DFT results

| compound | symmetry | method | electrons per atom (filled shells, Ni 3d) | band centre from the Fermi level (filled shells, Ni 3d) [eV] | electrons per atom (filled shells, Cu 3d) | band centre from the Fermi level (filled shells, Cu 3d) [eV] |
|---|---|---|---|---|---|---|
| orthorhombic Mg$_{6}$NiCu$_{5}$ | Immm, #71 | r²SCAN | 9.1 | -1.44 | 9.9 | -3.19 |